formula  space group  method  result
Cd2MnS3  Cm  DFT (r2SCAN)  Bader volume averaged over Cd sites 20.3 Å3; Bader volume averaged over Mn sites 14.5 Å3; Bader volume averaged over S sites 29.8 Å3
LaW4O12  Im-3m  r2SCAN+U  Bader volume averaged over La sites 16.7 Å3; Bader volume averaged over W sites 9.2 Å3; Bader volume averaged over O sites 14.0 Å3
Ba2CdAl7  P-4m2  DFT (r2SCAN)  Bader volume averaged over Ba sites 27.0 Å3; Bader volume averaged over Cd sites 27.2 Å3; Bader volume averaged over Al sites 22.8 Å3
Sc2As  Pnma  DFT (r2SCAN)  Bader volume averaged over Sc sites 14.3 Å3; Bader volume averaged over As sites 31.3 Å3
Ba4InI2Br  P2/m  r2SCAN+rVV10  Bader volume averaged over Ba sites 32.7 Å3; Bader volume averaged over In sites 60.4 Å3; Bader volume averaged over I sites 53.7 Å3; Bader volume averaged over Br sites 41.7 Å3
MgNbRuRh  F-43m  DFT (r2SCAN)  Bader volume averaged over Mg sites 4.9 Å3; Bader volume averaged over Nb sites 13.5 Å3; Bader volume averaged over Ru sites 21.1 Å3; Bader volume averaged over Rh sites 21.1 Å3
Sc2TiSnN  P4/mmm  DFT (r2SCAN)  Bader volume averaged over Sc sites 11.3 Å3; Bader volume averaged over Ti sites 12.9 Å3; Bader volume averaged over Sn sites 34.5 Å3; Bader volume averaged over N sites 13.8 Å3
MoO(P2O7)  C2/m  r2SCAN+rVV10  Bader volume averaged over Mo sites 8.6 Å3; Bader volume averaged over P sites 2.8 Å3; Bader volume averaged over O sites 14.7 Å3
CsCeBr4  Cmcm  r2SCAN+U  Bader volume averaged over Cs sites 40.9 Å3; Bader volume averaged over Ce sites 21.2 Å3; Bader volume averaged over Br sites 44.2 Å3
RhPtAl  I4mm  DFT (r2SCAN)  Bader volume averaged over Rh sites 18.0 Å3; Bader volume averaged over Pt sites 19.6 Å3; Bader volume averaged over Al sites 4.4 Å3
Sc3VPt12  P4/mmm  DFT (r2SCAN)  Bader volume averaged over Sc sites 9.1 Å3; Bader volume averaged over V sites 9.2 Å3; Bader volume averaged over Pt sites 17.6 Å3
ThOs4As12  Im-3  DFT (r2SCAN)  Bader volume averaged over Th sites 21.7 Å3; Bader volume averaged over Os sites 18.0 Å3; Bader volume averaged over As sites 18.3 Å3